{"formula": "amorphous In-Ga-Zn oxide (In:Ga:Zn = 1:1:4)", "case": "O atom (bonded to 1 In, 1 Ga and 2 Zn; 3.07 Å from the defect) at an O vacancy (charge +2; the missing O was bonded to 1 Ga and 2 Zn; nearest metals Zn at 2.1 Å, Zn at 2.3 Å, Ga at 2.9 Å, Zn at 3.1 Å and Zn at 3.2 Å)", "xc": "HSE06 on r2SCAN geometries", "remark": "such values missed their lab check; a learned potential made the glass", "¹⁷O QCC (C_Q) [MHz]": 4.38}